Computed values

| Crystal | Symmetry | Case | Method | Result |
|---|---|---|---|---|
| MoBe2 | Fd-3m | - | r2SCAN | theoretical energy gap 0.00 eV |
| PbCdBr4 | I41/a | - | r2SCAN+U, scaled to measurement | Mn²⁺ emission energy (r2SCAN+U) 2.35 eV |
| In2GaAs3 | P3m1 | - | r2SCAN+rVV10 | V/N 26.3 Å³ per atom |
| Sr27OTe26 | Fm-3m | no spin | r2SCAN | theoretical energy gap 2.14 eV |